We ran r²SCAN on Cu$_{3}$LaO$_{6}$Sr$_{2}$ (#123) and found that its formation energy is -2.10 eV per atom.
When Sc4Rh2In5 (P2/m) is calculated with r²SCAN, the formation energy is -0.68 eV per atom.
When Ce$_{2}$N$_{5}$PSr (#140) is calculated with r²SCAN, the formation energy is -1.41 eV per atom.
When Y6P5 (C2/m) is calculated with r²SCAN, the formation energy is -1.71 eV per atom.
When CLa$_{2}$Mo$_{2}$Si$_{2}$ (#12) is calculated with r²SCAN, the formation energy is -0.56 eV per atom.
We ran r²SCAN+rVV10 on BiSn$_{3}$Te$_{4}$Y$_{8}$ (#166) and found that its formation energy is -1.33 eV per atom.
We ran r²SCAN on Ni2Ru3Ir6 (P-1) and found that its formation energy is 0.02 eV per atom.
We ran r²SCAN on In$_{3}$La$_{4}$Sn (#25) and found that its formation energy is -0.73 eV per atom.
When BiNbTi$_{2}$ (#123) is calculated with r²SCAN, the formation energy is -0.13 eV per atom.
We ran r²SCAN on AgF$_{5}$InLi (#15) and found that its formation energy is -2.48 eV per atom.
We ran r²SCAN+rVV10 on KInAs (C2/m) and found that its formation energy is -0.57 eV per atom.
We ran r²SCAN on InO$_{8}$Rb$_{3}$V$_{2}$ (#164) and found that its formation energy is -2.40 eV per atom.
When GaMgO$_{4}$V (#76) is calculated with r²SCAN+U, the formation energy is -2.57 eV per atom.
We ran r²SCAN+rVV10 on Ce$_{3}$K$_{4}$S$_{8}$Th (#166) and found that its formation energy is -2.09 eV per atom.
We ran r²SCAN+rVV10 on C$_{8}$H$_{12}$N$_{2}$O$_{4}$ (#2) and found that its formation energy is -0.41 eV per atom.
When HfNiCu (Cmcm) is calculated with r²SCAN, the formation energy is -0.38 eV per atom.